Calculated properties

Q: What does r²SCAN with half a core hole give for the mean spectrum of 8 random O atoms in amorphous InGaZnO4 of low density (5.53 g/cm³) (defect-free, quenched sample 3, 1 eV broadening, energy scale calibrated to ZnO's measured peak) (remark: not checked against measurements; a learned potential made the glass)?
A: The oxygen K-edge photoabsorption cross section at peak 1 of 2 is 0.94 Mb and the X-ray absorption cross-section σ at the 2nd of 2 O K-edge peaks is 0.94 Mb.